Calculated properties

When Sb(Sn) in Sr2SnF8 (space group C2/m) (sublattice concentration 1/4) is calculated with r²SCAN+rVV10 (remark: doubtful: it includes the strain energy of another functional's geometry), the energy of substitution is 2.54 eV. We ran HSE06+D3(BJ) on As(Se) (6-fold site) in Sb2Se2Te (space group R3m) (sublattice concentration 1/14) (remark: doubtful: it includes the strain energy of another functional's geometry) and found that its energy of substitution is 1.10 eV. We ran PET-OMat-S (machine-learned potential) on the (010) face of Ti5V3C2N2 (space group Cm) (film 3.4 angstroms in thickness) and found that its surface energy per unit area is 2.32 J/m². We ran DD-r²SCANH on neutral V(Cs) (site 1 of 3) in Cs3KS2 (space group P-4m2) (24-atom simulation cell) and found that its net spin magnetic moment per cell is 1 μB and its maximum site-projected spin moment is 0.218 μB. We ran DFT-PBEsol on neutral V(F) in MgCrF6 (space group P312) (24-atom simulation cell) and found that its density of states N(E) averaged over approximately EF ± 0.4 eV is 0.501 states/eV per atom, its electron spin polarization in an energy window around EF is 100 %, its net spin magnetic moment per cell is 7 μB and its maximum site-projected spin moment is 2.025 μB. When the (110) face of Mn2FeGa (space group Fm-3m) (film 8.2 angstroms in thickness) is calculated with DFT-PBEsol, the workfunction is 4.68 eV. We ran DFT-r2SCAN on InGa4Al (space group C2/m) and found that its V/N is 20.0 Å³ per atom. When the (110) face of Ti3Se (space group I-4) (film 14.2 angstroms in thickness) is calculated with DFT (LDA), the workfunction is 3.53 eV. When V substituting for Ta in TiTaCo2Al4 (space group P4mm) (1 in 4) is calculated with DFT-r2SCAN, the a is 3.822 Å, the cell parameter along the c axis is 7.787 Å, the mean dopant-site bond length (CN = 12) is 2.690 Å and the ΔV_atom/V_atom is -1.167 %. We ran LAK on the (010) face of SnSiGe2 (space group Pmc21) (hydrogen-terminated film, 21.3 Å thick) and found that its E_vac − E_VBM is 4.28 eV. When the (110) face of SrCaSi (space group F-43m) (film 5.2 angstroms in thickness) is calculated with vdW-DF-C09 (remark: doubtful: it includes the strain energy of another functional's geometry), the surface energy per unit area is 0.79 J/m². When the (100) face of InGaWO6 (space group P-421m) (film 7.0 angstroms in thickness) is calculated with r²SCAN+rVV10 (remark: doubtful: the cells may differ in a second way, such as a distortion that only some of them made, so their differences needn't come from the stated change), the EA is 5.16 eV. When La2Ni3PtSi4 (space group P-4m2) is calculated with DFT-r2SCAN, the density of states N(E) averaged over approximately EF ± 0.4 eV is 0.532 states/eV per atom. We ran DFT-HSE06 on the (110) face of Rh2CoAl (space group Fm-3m) (film 6.3 angstroms in thickness) and found that its density of states N(E) averaged over approximately EF ± 0.2 eV is 0.182 states/eV per atom, its electron spin polarization in an energy window around EF is -17.59 % and its maximum site-projected spin moment is 2.584 μB. We ran r²SCAN-L on neutral P(Rh) in SrRh2P2 (space group I4/mmm) (pure-element reservoirs, 25-atom supercell) (remark: doubtful: it includes the strain energy of another functional's geometry) and found that its defect formation enthalpy ΔHf is 2.45 eV. We ran DFT-HSE06 on ilmenite-type CuVO3 (space group R-3) and found that its calculated largest eigenvalue gap in the neighborhood of the Fermi level is 1.736 eV and its calculated electronic gap between occupied and empty levels is 1.736 eV. When neutral V(N) (site 1 of 2) in YSc2Ga3N6 (space group C2/m) (pure-element reservoirs, 36-atom supercell) is calculated with DFT-HSE06 (remark: doubtful: it includes the strain energy of another functional's geometry), the defect formation enthalpy ΔHf is 3.73 eV. When neutral V(Cu) (site 1 of 5) in Cu14ZnIn (space group P4/mmm) (pure-element reservoirs, 32-atom supercell) is calculated with DFT-PBEsol, the defect formation enthalpy ΔHf is 1.24 eV. When SrSnS2 (space group Cm) is calculated with DFT-PBEsol, the calculated smallest direct gap is 0.215 eV. When RaAs3 (space group C2/m) is calculated with DFT-PBEsol, the density of states N(E) averaged over approximately EF ± 0.4 eV is 0.158 states/eV per atom. When the (001) surface of Rb2TlBr3 (space group Immm) (21.5 Å film) is calculated with DFT (LDA), the EA is 1.76 eV. When the (11-20) face of Al4NP3 (space group R3m) (film 5.5 angstroms in thickness) is calculated with optB88-vdW, the EA is 4.84 eV. We ran MACE-MPA-0+D3(BJ) (machine-learned potential) on P(S) in W2SSeTe2 (space group P3m1) (sublattice concentration 1/4) and found that its energy of substitution is 1.21 eV. When V4CoNi4 (space group I4/mmm) is calculated with PET-OMat-S (machine-learned potential), the single-crystal elastic constant C44 is 92.02 GPa, the highest phonon frequency at q = 0 for the cell used in the calculation is 303.7 cm⁻¹, the mixing energy relative to V4Co5 and V4Ni5 in the I4/mmm structure is 8.561 meV per atom, the νH is 0.364, the polycrystalline longitudinal elastic wave velocity vl is 5.975 km/s and the transverse wave speed cT in a polycrystalline solid is 2.760 km/s. When Ca(Hf) in cotunnite hafnium dioxide (sublattice concentration 1/16) is calculated with DFT-PBEsol (remark: doubtful), the energy of substitution is 6.12 eV. When LiCrSe2 (space group R-3m) is calculated with DFT-PBEsol, the min. optical phonon freq. at Γ (imag. as negative) is 145.6 cm⁻¹. We ran DFT-HSE06 on LuAlSi (space group Cmcm) and found that its density of states N(E) averaged over approximately EF ± 0.4 eV is 0.238 states/eV per atom. When tantalum(IV) sulfide (space group R-3m) is calculated with rVV10, the density of states N(E) averaged over approximately EF ± 0.4 eV is 0.481 states/eV per atom. We ran DFT-HSE06 on A15 Mo3Sn (space group Pm-3n) and found that its density of states N(E) averaged over approximately EF ± 0.4 eV is 0.455 states/eV per atom. When Y6P3TeSe2 (space group P-1) is calculated with r²SCAN+SOC, the density of states N(E) averaged over approximately EF ± 0.4 eV is 0.321 states/eV per atom. We ran r²SCAN+rVV10 on a neutral Fe-on-Nb antisite in Nb2FeB2 (space group P4/mbm) (30-atom cell, from the pure elements) and found that its defect formation enthalpy ΔHf is 2.07 eV. We ran DFT-r2SCAN on Cr4Fe5 (space group I4/mmm) and found that its density of states N(E) averaged over approximately EF ± 0.4 eV is 0.654 states/eV per atom, its electron spin polarization in an energy window around EF is 20.13 % and its maximum site-projected spin moment is 2.595 μB.